First-principles data

CHOH on the (110) surface of molybdenum precovered with 7.1 CO species per nm², surface cell area 1.12 nm² by r2SCAN+rVV10//rev-vdW-DF2 (remark: the same calculation in rev-vdW-DF2 missed its lab check on clean surfaces) => formation energy referenced to gas-phase CH4, H2O and H2 1.12 eV
antiparallel bilayer of WGe2N4 in AbBcBbA AcCbCcA stacking, stacking listed bottom to top, anions in uppercase by DFT (LDA) (remark: not checked against measurements) => energy relative to the AbBcBbA BaAcAaB stacking 77.38 meV per unit cell, perpendicular distance between facing atomic planes of neighbouring layers 3.557 Å